First-principles data

Formula	Space group	System	Method	Result
IrNiCu2	P4mm	-	PBEsol	formation energy per atom 0.1 eV atom⁻¹
NbIr4Al5	P4/mmm	(101) face, film thickness 8.7 Å	HSE06	computed bandgap energy 0.0 eV